DFT results

formula & system & theory & remark & result \\
\hline
amorphous InGaZnO_x (In/Ga/Zn molar ratio 3/2/1) & O atom (neighbours Ga at 1.81 Å (which has 4 O), In at 2.14 Å (6 O), In at 2.21 Å (5 O); 3.12 Å from the defect) at an O vacancy (charge 0; the missing O was bonded to 1 In, 1 Ga and 2 Zn; nearest metals Ga at 1.7 Å, Zn at 2.0 Å, In at 2.4 Å, Zn at 2.5 Å and Ga at 3.2 Å), 1 eV broadening applied, energy calibrant: measured ZnO peak & r2SCAN with a full core hole & not checked against measurements; a learned potential made the glass & O K-edge absorption cross section at the 1st of 3 peaks 0.95 Mb; O K-edge XAS intensity at the top of peak 2 of 3 (as a cross section) 0.86 Mb; σ$_{peak}$ (O K-edge XAS, peak 3 of 3) 0.44 Mb \\
amorphous ternary oxide containing indium and gallium in a mole ratio of 2 to 1 & O atom (neighbours In at 2.19 Å (which has 6 O), In at 2.20 Å (5 O), In at 2.25 Å (6 O), In at 2.30 Å (6 O); 2.02 Å from the defect) at an O vacancy (charge +2; the missing O was bonded to 2 In and 2 Ga; nearest metals Ga at 2.3 Å, Ga at 2.3 Å, In at 2.4 Å, In at 2.4 Å and In at 3.6 Å), 1 eV broadening applied, energy calibrant: measured ZnO peak & r2SCAN with a full core hole & not checked against measurements; a learned potential made the glass & O K-edge absorption cross section at the 1st of 2 peaks 1.41 Mb; O K-edge XAS intensity at the top of peak 2 of 2 (as a cross section) 0.71 Mb \\
melt-quenched amorphous InGaZnO$_{4}$ (quench rate 270 K/ps) & O atom (neighbours Ga at 1.83 Å (which has 4 O), Ga at 1.84 Å (4 O), In at 2.17 Å (5 O)), pristine, quenched model 6, 1 eV broadening, energies calibrated against the measured ZnO peak & r2SCAN with half a core hole & not checked against measurements; a learned potential made the glass & O K-edge absorption cross section at the 1st of 2 peaks 1.04 Mb; O K-edge XAS intensity at the top of peak 2 of 2 (as a cross section) 1.25 Mb \\
amorphous ternary oxide containing indium and zinc in a mole ratio of 1 to 5 & O atom (neighbours Zn at 1.84 Å (which has 3 O), Zn at 1.96 Å (4 O), Zn at 1.96 Å (4 O), Zn at 2.21 Å (5 O)), pristine, quenched model 6, 1 eV broadening, energies calibrated against the measured ZnO peak & r2SCAN with a full core hole & not checked against measurements; a learned potential made the glass & O K-edge absorption cross section at the 1st of 2 peaks 0.95 Mb; O K-edge XAS intensity at the top of peak 2 of 2 (as a cross section) 0.62 Mb \\
amorphous In-Ga-Zn oxide (In:Ga:Zn = 1:4:1) & O atom (neighbours Ga at 1.79 Å (which has 4 O), Ga at 1.84 Å (4 O), Ga at 1.93 Å (5 O); 2.23 Å from the defect) at an O vacancy (charge +2; the missing O was bonded to 3 Ga; nearest metals Ga at 2.4 Å, Ga at 2.7 Å, Ga at 2.9 Å, Ga at 3.3 Å and Ga at 3.5 Å), 1 eV broadening, energy scale calibrated to ZnO's measured peak & LAK with a full core hole on r2SCAN geometries & not checked against measurements; a learned potential made the glass & O K-edge absorption cross section at the 1st of 3 peaks 1.29 Mb; O K-edge XAS intensity at the top of peak 2 of 3 (as a cross section) 1.05 Mb; σ$_{peak}$ (O K-edge XAS, peak 3 of 3) 0.52 Mb \\
amorphous ternary oxide containing indium and zinc in a mole ratio of 2 to 1 & O atom (neighbours In at 2.02 Å (which has 4 O), In at 2.08 Å (5 O), In at 2.32 Å (6 O), In at 2.44 Å (6 O); 2.48 Å from the defect) at an O vacancy (charge +2; the missing O was bonded to 3 In; nearest metals In at 2.3 Å, In at 2.3 Å, In at 2.4 Å, Zn at 3.1 Å and In at 3.6 Å), 1 eV broadening applied, energy calibrant: measured ZnO peak & r2SCAN with half a core hole & not checked against measurements; a learned potential made the glass & O K-edge absorption cross section at the 1st of 2 peaks 1.10 Mb; O K-edge XAS intensity at the top of peak 2 of 2 (as a cross section) 0.94 Mb \\
amorphous InGaZnO_x (In/Ga/Zn molar ratio 2/3/1) & O atom (of a hydroxyl; neighbours Ga at 1.86 Å (which has 4 O), In at 2.11 Å (6 O); H at 1.023 Å; 1.02 Å from the defect) at interstitial H (charge +1; as a hydroxyl; nearest metals Ga at 2.3 Å, In at 2.6 Å, In at 2.7 Å, In at 2.9 Å and In at 2.9 Å), 1 eV broadening applied, energy calibrant: measured ZnO peak & LAK with a full core hole on r2SCAN geometries & not checked against measurements; a learned potential made the glass & O K-edge absorption cross section at the 1st of 3 peaks 0.71 Mb; O K-edge XAS intensity at the top of peak 2 of 3 (as a cross section) 0.78 Mb; σ$_{peak}$ (O K-edge XAS, peak 3 of 3) 1.83 Mb \\
amorphous InGaZnO_x (In/Ga/Zn molar ratio 2/1/3) & O atom (neighbours Zn at 1.91 Å (which has 4 O), Zn at 1.91 Å (4 O), Zn at 1.96 Å (4 O), Zn at 2.30 Å (5 O); 2.58 Å from the defect) at an O vacancy (charge +2; the missing O was bonded to 1 In and 2 Zn; nearest metals Zn at 2.2 Å, Zn at 2.3 Å, In at 2.4 Å, Zn at 3.1 Å and In at 3.1 Å), 1 eV broadening applied, energy calibrant: measured ZnO peak & r2SCAN with a full core hole & not checked against measurements; a learned potential made the glass & O K-edge absorption cross section at the 1st of 3 peaks 0.80 Mb; O K-edge XAS intensity at the top of peak 2 of 3 (as a cross section) 0.64 Mb; σ$_{peak}$ (O K-edge XAS, peak 3 of 3) 0.68 Mb \\
amorphous ternary oxide containing gallium and zinc in a mole ratio of 5 to 1 & O atom (of a hydroxyl; neighbours Ga at 1.88 Å (which has 4 O), Ga at 1.91 Å (5 O); H at 0.997 Å; 1.0 Å from the defect) at interstitial H (charge +1; as a hydroxyl; nearest metals Ga at 2.5 Å, Ga at 2.6 Å, Ga at 2.6 Å, Ga at 2.7 Å and Ga at 3.3 Å), 1 eV broadening applied, energy calibrant: measured ZnO peak & r2SCAN with a full core hole & not checked against measurements; a learned potential made the glass; includes a lasting rearrangement of the glass & O K-edge absorption cross section at the 1st of 2 peaks 0.78 Mb; O K-edge XAS intensity at the top of peak 2 of 2 (as a cross section) 1.44 Mb \\
amorphous InGaZnO_x (In/Ga/Zn molar ratio 3/1/1) & O atom (neighbours Zn at 1.96 Å (which has 3 O), Ga at 1.97 Å (5 O), In at 2.26 Å (6 O), In at 2.28 Å (5 O)), pristine, quenched model 8, 1 eV broadening, energies calibrated against the measured ZnO peak & r2SCAN with half a core hole & not checked against measurements; a learned potential made the glass & O K-edge absorption cross section at the 1st of 3 peaks 1.28 Mb; O K-edge XAS intensity at the top of peak 2 of 3 (as a cross section) 0.97 Mb; σ$_{peak}$ (O K-edge XAS, peak 3 of 3) 0.45 Mb \\
amorphous ternary oxide containing gallium and zinc in a mole ratio of 1 to 5 & O atom (neighbours Ga at 1.85 Å (which has 5 O), Zn at 1.89 Å (4 O), Zn at 1.97 Å (4 O), Zn at 2.14 Å (4 O)), pristine, quenched model 6, 1 eV broadening, energies calibrated against the measured ZnO peak & r2SCAN with a full core hole & not checked against measurements; a learned potential made the glass & O K-edge absorption cross section at the 1st of 2 peaks 1.17 Mb; O K-edge XAS intensity at the top of peak 2 of 2 (as a cross section) 0.56 Mb \\
amorphous ternary oxide containing gallium and zinc in a mole ratio of 1 to 1 & O atom (neighbours Ga at 1.83 Å (which has 4 O), Ga at 1.90 Å (4 O), Ga at 1.93 Å (5 O)), pristine, quenched model 7, 1 eV broadening, energies calibrated against the measured ZnO peak & r2SCAN with half a core hole & not checked against measurements; a learned potential made the glass & O K-edge absorption cross section at the 1st of 2 peaks 1.45 Mb; O K-edge XAS intensity at the top of peak 2 of 2 (as a cross section) 0.68 Mb \\
amorphous In-Zn oxide (In:Zn = 1:2) & O atom (neighbours Zn at 2.00 Å (which has 4 O), Zn at 2.03 Å (5 O), In at 2.13 Å (5 O), In at 2.19 Å (5 O)), defect-free, quenched sample 3, 1 eV broadening, energy scale calibrated to ZnO's measured peak & LAK with a full core hole on r2SCAN geometries & not checked against measurements; a learned potential made the glass & O K-edge absorption cross section at the 1st of 4 peaks 1.04 Mb; O K-edge XAS intensity at the top of peak 2 of 4 (as a cross section) 0.78 Mb; σ$_{peak}$ (O K-edge XAS, peak 3 of 4) 0.48 Mb; O K-edge NEXAFS peak height (absolute cross section, 4th of 4 peaks) 0.41 Mb \\
amorphous ternary oxide containing indium and gallium in a mole ratio of 1 to 2 & O atom (neighbours Ga at 1.95 Å (which has 5 O), In at 2.10 Å (6 O), In at 2.11 Å (6 O); 3.62 Å from the defect) at an O vacancy (charge 0; the missing O was bonded to 2 In and 1 Ga; nearest metals Ga at 1.6 Å, In at 1.9 Å, In at 2.4 Å, Ga at 3.0 Å and Ga at 3.4 Å), 1 eV broadening applied, energy calibrant: measured ZnO peak & r2SCAN with half a core hole & not checked against measurements; a learned potential made the glass & O K-edge absorption cross section at the 1st of 3 peaks 0.96 Mb; O K-edge XAS intensity at the top of peak 2 of 3 (as a cross section) 1.11 Mb; σ$_{peak}$ (O K-edge XAS, peak 3 of 3) 0.91 Mb \\
amorphous In-Ga-Zn oxide (In:Ga:Zn = 1:3:6) & O atom (neighbours Ga at 1.94 Å (which has 4 O), Zn at 2.00 Å (5 O), Zn at 2.03 Å (4 O), In at 2.17 Å (5 O); 2.52 Å from the defect) at an O vacancy (charge +2; the missing O was bonded to 1 In, 1 Ga and 2 Zn; nearest metals Ga at 2.2 Å, Zn at 2.2 Å, Zn at 2.3 Å, In at 2.5 Å and Zn at 2.9 Å), 1 eV broadening, energy scale calibrated to ZnO's measured peak & r2SCAN with half a core hole & not checked against measurements; a learned potential made the glass & O K-edge absorption cross section at the 1st of 2 peaks 1.05 Mb; O K-edge XAS intensity at the top of peak 2 of 2 (as a cross section) 0.51 Mb \\
amorphous ternary oxide containing gallium and zinc in a mole ratio of 2 to 1 & O atom (neighbours Ga at 1.85 Å (which has 4 O), Ga at 1.87 Å (3 O), Zn at 2.17 Å (6 O); 2.92 Å from the defect) at an O vacancy (charge 0; the missing O was bonded to 2 Ga and 1 Zn; nearest metals Ga at 1.5 Å, Ga at 1.7 Å, Zn at 2.2 Å, Ga at 3.2 Å and Ga at 3.3 Å), 1 eV broadening applied, energy calibrant: measured ZnO peak & r2SCAN with half a core hole & not checked against measurements; a learned potential made the glass & O K-edge absorption cross section at the 1st of 4 peaks 0.54 Mb; O K-edge XAS intensity at the top of peak 2 of 4 (as a cross section) 0.98 Mb; σ$_{peak}$ (O K-edge XAS, peak 3 of 4) 1.04 Mb; O K-edge NEXAFS peak height (absolute cross section, 4th of 4 peaks) 0.77 Mb \\